At the PBEsol+DMFT level, tetragonal WPt<sub>6</sub>Ni in #123 shows a maximum dynamically screened moment of a d shell in the paramagnetic state of 0.755 μB and a largest instantaneous d-electron local moment of 1.047 μB.